With B3LYP-D4/C-PCM, we obtain for the aqueous In-N bond-breaking reaction between HF and the [In(OH)3-NH2]⁻ cluster model of InN in caustic solution (3 additional explicit waters, etchant concentration 1 mol/L, via initial coordination of the entering group to the metal) (remark: this method missed its lab check; the metal has fewer neighbors than in many solids, so may react far more easily than its film; the metal may hold too few waters; ωB97M-V's barriers on metals are below measured ones) a free energy rise between the two structures that determine the ωB97M-V barrier (25 °C) of 37.8 kJ/mol.
Calculations on NH3-mediated Al–N bond hydrolysis in Al(OH)2(H2O)–NHAl(OH)2(H2O) (AlN cluster model) in water (1 M etchant, +3 explicit H2O, hydrolytic cleavage) with B3LYP-D4/C-PCM (remark: this method missed its lab check; the metal has fewer neighbors than in many solids, so may react far more easily than its film; the metal may hold too few waters; ωB97M-V's barriers on metals are below measured ones; forms with a further bridge, which can be much lower, were left out) yield a free energy rise between the two structures that determine the ωB97M-V barrier (25 °C) of 63.4 kJ/mol.
With B3LYP-D4/C-PCM, we obtain for the cleavage of the In–Sb bond by aqueous OH⁻ in the In(OH)2(H2O)-SbH2 cluster model of InSb (1 M etchant, +3 explicit H2O, hydrolytic cleavage) (remark: this method missed its lab check; the metal has fewer neighbors than in many solids, so may react far more easily than its film; the metal may hold too few waters; ωB97M-V's barriers on metals are below measured ones) a free energy rise between the two structures that determine the ωB97M-V barrier (25 °C) of 140.6 kJ/mol.
Calculations on the aqueous oxidation of the Si-As bond of Si(OH)3-AsH2 (a cluster model of arsenic-doped silicon) by HO2⁻ (stepwise oxidative pathway, 1 M etchant, 3 added explicit waters) with B3LYP-D4/C-PCM (remark: this method missed its lab check) yield a free energy rise between the two structures that determine the ωB97M-V barrier (25 °C) of 44.6 kJ/mol.
Calculations on the reaction of H2SO4 with SiF3–OSi(OH)3 (model compound for SiO2) that cleaves the Si–O linkage in aqueous solution (microsolvated by 3 additional H2O, c(preassociated etchant) = 1 mol/L, associative path) with B3LYP-D4/C-PCM (remark: this method missed its lab check) yield a free energy rise between the two structures that determine the ωB97M-V barrier (25 °C) of 49.2 kJ/mol.
With B3LYP-D4/C-PCM, we obtain for HF-induced Si–O bond scission in Si(CH3)(OH)2–OSi(OH)3 (low-k OSG cluster model) in water (plus 3 explicit H2O, etchant conc. 1 M, proceeding associatively) (remark: this method missed its lab check) a free energy rise between the two structures that determine the ωB97M-V barrier (25 °C) of 64.6 kJ/mol.
Calculations on the aqueous oxidation of the Si-Si bond of SiH2(OH)-Si(OH)3 (a cluster model of silicon) by H2O2 (3 further explicit waters, etchant at 1 mol/L, multistep oxidation) with B3LYP-D4/C-PCM (remark: this method missed its lab check) yield a free energy rise between the two structures that determine the ωB97M-V barrier (25 °C) of 77.4 kJ/mol.
Calculations on the aqueous cleavage of the Hf-O bond of Hf(OH)3-OAl(OH)2(H2O) (a cluster model of doped or mixed HfO2) by HF with H3O⁺ (3 additional explicit water molecules, 1 M preassociated etchant, incoming ligand binds to the metal first) with B3LYP-D4/C-PCM (remark: this method missed its lab check; the metal has fewer neighbors than in many solids, so may react far more easily than its film; the metal may hold too few waters; ωB97M-V's barriers on metals are below measured ones; forms with a further bridge, which can be much lower, were left out) yield a free energy rise between the two structures that determine the ωB97M-V barrier (25 °C) of 44.6 kJ/mol.
With B3LYP-D4/C-PCM, we obtain for the cleavage of the Si–O bond by aqueous F⁻ in the SiF3-OSi(OH)2F cluster model of SiO2 (plus 3 explicit H2O, etchant conc. 1 M, proceeding associatively) (remark: this method missed its lab check) a free energy rise between the two structures that determine the ωB97M-V barrier (25 °C) of 50.7 kJ/mol.
Calculations on the aqueous cleavage of the Al-O bond of Al(OH)2(H2O)-OSi(OH)3 (a cluster model of a silicate of Al) by acid hydrolysis with H3O⁺ (3 further explicit waters, etchant at 1 mol/L, hydrolysis) with B3LYP-D4/C-PCM (remark: this method missed its lab check; the metal has fewer neighbors than in many solids, so may react far more easily than its film; the metal may hold too few waters; ωB97M-V's barriers on metals are below measured ones; forms with a further bridge, which can be much lower, were left out) yield a free energy rise between the two structures that determine the ωB97M-V barrier (25 °C) of 41.3 kJ/mol.
Calculations on In-N bond oxidation in an aqueous medium with Br2 as the oxidizing agent (InN represented by an In(OH)2(H2O)-NH2 cluster) (stepwise oxidative pathway, 1 M etchant, 3 added explicit waters) with B3LYP-D4/C-PCM (remark: this method missed its lab check; rough, as its top isn't a saddle; the metal has fewer neighbors than in many solids, so may react far more easily than its film; the metal may hold too few waters; ωB97M-V's barriers on metals are below measured ones) yield a free energy rise between the two structures that determine the ωB97M-V barrier (25 °C) of 69.5 kJ/mol.
Calculations on the reaction of In(OH)2(H2O)–OIn(OH)2(H2O) (model compound for In2O3) with HF and the H3O⁺ ion that cleaves the In–O linkage in water (3 additional explicit water molecules, 1 M preassociated etchant, incoming ligand binds to the metal first) with B3LYP-D4/C-PCM (remark: this method missed its lab check; the metal has fewer neighbors than in many solids, so may react far more easily than its film; the metal may hold too few waters; ωB97M-V's barriers on metals are below measured ones; forms with a further bridge, which can be much lower, were left out) yield a free energy rise between the two structures that determine the ωB97M-V barrier (25 °C) of 43.5 kJ/mol.
With B3LYP-D4/C-PCM, we obtain for the aqueous cleavage of the Si-O bond of Si(OH)3-OCH3 (a cluster model of deposited SiO2) by HF2⁻ (plus 3 explicit H2O, etchant conc. 1 M, proceeding associatively) (remark: this method missed its lab check) a free energy rise between the two structures that determine the ωB97M-V barrier (25 °C) of 60.2 kJ/mol.
Calculations on the reaction Ge(GeH3)2(OH)-GeH3 + OH⁻ (Ge-Ge cleavage, aqueous, Ge cluster model) (plus 3 explicit H2O, etchant conc. 1 M, proceeding associatively) with B3LYP-D4/C-PCM (remark: this method missed its lab check; ωB97M-V's barriers for Ge and SiGe are far above those from measured etch rates) yield a free energy rise between the two structures that determine the ωB97M-V barrier (25 °C) of 90.3 kJ/mol.
With B3LYP-D4/C-PCM, we obtain for the aqueous cleavage of the Si-N bond of Si(OH)3-NHSiH3 (a cluster model of silicon nitride) by F⁻ (1 further explicit water, etchant at 1 mol/L, associative path) (remark: this method missed its lab check; with so few waters the separated reactants lie too high, so the etchant seems too reactive; ωB97M-V's Si-N barriers are far below those from measured etch rates) a free energy rise between the two structures that determine the ωB97M-V barrier (25 °C) of 44.2 kJ/mol.
With B3LYP-D4/C-PCM, we obtain for the cleavage of the Hf–O bond by aqueous OH⁻ in the Hf(OH)3-OHf(OH)3 cluster model of HfO2 (1 M etchant, +2 explicit H2O, hydrolytic cleavage) (remark: this method missed its lab check; the metal has fewer neighbors than in many solids, so may react far more easily than its film; the metal may hold too few waters; ωB97M-V's barriers on metals are below measured ones; forms with a further bridge, which can be much lower, were left out) a free energy rise between the two structures that determine the ωB97M-V barrier (25 °C) of 47.1 kJ/mol.
Calculations on the Si–C bond-breaking reaction of Si(OH)3-CH2Si(OH)3 (a cluster modeling SiC or SiCO) with OH⁻ in water (plus 3 explicit H2O, etchant conc. 1 M, proceeding associatively) with B3LYP-D4/C-PCM (remark: this method missed its lab check) yield a free energy rise between the two structures that determine the ωB97M-V barrier (25 °C) of 125.6 kJ/mol.
With B3LYP-D4/C-PCM, we obtain for the aqueous cleavage of the Si-N bond of Si(NHSiH3)2F-NHSiH3 (a cluster model of silicon nitride) by HF with acetic acid (3 further explicit waters, etchant at 1 mol/L, its parts already together, associative path) (remark: this method missed its lab check; ωB97M-V's Si-N barriers are far below those from measured etch rates) a free energy rise between the two structures that determine the ωB97M-V barrier (25 °C) of 50.3 kJ/mol.
Calculations on hydrolysis of the Ti–O bond in the TiO2 cluster model TiF3-OTi(OH)3 by H2O in aqueous solution (microsolvated by 3 additional waters, hydrolysis in pure water) with B3LYP-D4/C-PCM (remark: this method missed its lab check; the metal has fewer neighbors than in many solids, so may react far more easily than its film; the metal may hold too few waters; ωB97M-V's barriers on metals are below measured ones; forms with a further bridge, which can be much lower, were left out) yield a free energy rise between the two structures that determine the ωB97M-V barrier (25 °C) of 48.7 kJ/mol.
Calculations on aqueous H2O2/H3O⁺ oxidation of the Si-Ge bond in the SiGe model cluster SiH2(GeH3)-GeH3 (3 more explicit waters, c(etchant) = 1 mol/L, etchant preassembled, oxidation in one step) with B3LYP-D4/C-PCM (remark: this method missed its lab check; ωB97M-V's barriers for Ge and SiGe are far above those from measured etch rates) yield a free energy rise between the two structures that determine the ωB97M-V barrier (25 °C) of 125.3 kJ/mol.
Calculations on H3PO4-assisted hydrolysis of the Si–O bond in the silicon oxynitride cluster model Si(NHSiH3)(OSiH3)(OH)-OSiH3 in aqueous solution (plus 3 explicit H2O, etchant conc. 1 M, proceeding associatively) with B3LYP-D4/C-PCM (remark: this method missed its lab check) yield a free energy rise between the two structures that determine the ωB97M-V barrier (25 °C) of 73.6 kJ/mol.
With B3LYP-D4/C-PCM, we obtain for the aqueous cleavage of the Ti-O bond of Ti(OH)3-OTi(OH)3 (a cluster model of TiO2) by acid hydrolysis with H3O⁺ (3 further explicit waters, etchant at 1 mol/L, hydrolysis) (remark: this method missed its lab check; the metal has fewer neighbors than in many solids, so may react far more easily than its film; the metal may hold too few waters; ωB97M-V's barriers on metals are below measured ones; forms with a further bridge, which can be much lower, were left out) a free energy rise between the two structures that determine the ωB97M-V barrier (25 °C) of 43.6 kJ/mol.
Calculations on hydrolysis of the Ga–As bond in the GaAs cluster model Ga(OH)2(H2O)-AsH2 by H2O in aqueous solution (microsolvated by 2 additional waters, hydrolysis in pure water) with B3LYP-D4/C-PCM (remark: this method missed its lab check; the metal has fewer neighbors than in many solids, so may react far more easily than its film; the metal may hold too few waters; ωB97M-V's barriers on metals are below measured ones) yield a free energy rise between the two structures that determine the ωB97M-V barrier (25 °C) of 61.2 kJ/mol.
With B3LYP-D4/C-PCM, we obtain for the aqueous wet-etch step in which water, with help from H3PO4, breaks the Si-O bond of the low-k OSG model Si(CH3)(OH)2-OSiH3 (plus 3 explicit H2O, etchant conc. 1 M, proceeding associatively) (remark: this method missed its lab check) a free energy rise between the two structures that determine the ωB97M-V barrier (25 °C) of 96.8 kJ/mol.
With B3LYP-D4/C-PCM, we obtain for the aqueous cleavage of the Ge-F bond of [GeF5-F]²⁻ by water (helped by HF) (dissociative route in 1 M etchant with 3 extra explicit solvent waters) (remark: this method missed its lab check; continuum solvation is poor at so high a charge) a free energy rise between the two structures that determine the ωB97M-V barrier (25 °C) of 87.9 kJ/mol.
Calculations on the aqueous cleavage of the Ge-Ge bond of GeH2F-GeH3 (a cluster model of germanium) by OH⁻ (3 further explicit waters, etchant at 1 mol/L, associative path) with B3LYP-D4/C-PCM (remark: this method missed its lab check; ωB97M-V's barriers for Ge and SiGe are far above those from measured etch rates) yield a free energy rise between the two structures that determine the ωB97M-V barrier (25 °C) of 79.7 kJ/mol.
With B3LYP-D4/C-PCM, we obtain for the reaction in water of the OH⁻ anion with the silicon nitride model compound Si(NH2)2F-NHSiH3 to break the Si–N bond (plus 4 explicit H2O, etchant conc. 1 M, proceeding associatively) (remark: this method missed its lab check; ωB97M-V's Si-N barriers are far below those from measured etch rates) a free energy rise between the two structures that determine the ωB97M-V barrier (25 °C) of 53.6 kJ/mol.
With B3LYP-D4/C-PCM, we obtain for Si–Cl bond cleavage by HF2⁻ in aqueous solution in the Si(OSiH3)3-Cl cluster model of SiO2 with residual Cl (plus 3 explicit H2O, etchant conc. 1 M, proceeding associatively) (remark: this method missed its lab check) a free energy rise between the two structures that determine the ωB97M-V barrier (25 °C) of 57.3 kJ/mol.
With B3LYP-D4/C-PCM, we obtain for the SiON wet-etch step in which HF cleaves the Si-O bond of the model cluster Si(OSiH3)2(NH2)-OSiH3 in water (plus 3 explicit H2O, etchant conc. 1 M, proceeding associatively) (remark: this method missed its lab check; probably overstates the barrier, as another protonated group would leave first) a free energy rise between the two structures that determine the ωB97M-V barrier (25 °C) of 47.7 kJ/mol.
With B3LYP-D4/C-PCM, we obtain for the aqueous cleavage of the Si-H bond of Si(SiH3)(CH3)(OH)-H (a cluster model of silicon with carbon) by HF2⁻ (plus 3 explicit H2O, etchant conc. 1 M, proceeding associatively) (remark: this method missed its lab check) a free energy rise between the two structures that determine the ωB97M-V barrier (25 °C) of 81.4 kJ/mol.
Calculations on the reaction of HCl with Ge(SiH3)(OH)2–SiH3 (model compound for SiGe) that cleaves the Ge–Si linkage in aqueous solution (direct mechanism with no adduct intermediate, 3 additional explicit waters, preformed etchant complex at 1 mol/L) with B3LYP-D4/C-PCM (remark: this method missed its lab check; ωB97M-V's barriers for Ge and SiGe are far above those from measured etch rates) yield a free energy rise between the two structures that determine the ωB97M-V barrier (25 °C) of 157.5 kJ/mol.
With B3LYP-D4/C-PCM, we obtain for the cleavage of the Y–O bond by aqueous HF2⁻ in the Y(OH)F(H2O)-OY(OH)2(H2O) cluster model of Y2O3 (3 additional explicit waters, etchant concentration 1 mol/L, via initial coordination of the entering group to the metal) (remark: this method missed its lab check; rough, as its top isn't a saddle; the metal has fewer neighbors than in many solids, so may react far more easily than its film; the metal may hold too few waters; ωB97M-V's barriers on metals are below measured ones; forms with a further bridge, which can be much lower, were left out) a free energy rise between the two structures that determine the ωB97M-V barrier (25 °C) of 39.0 kJ/mol.